Simulation summary

Compound; Symmetry; Functional; Remark; Enthalpy of mixing ΔH_mix from the Cm end members ScGa3O6 and AlGa3O6 [meV/atom]
AlGa6O12Sc; #1; DFT (LDA); doubtful: it includes the strain energy of another functional's geometry; 7.238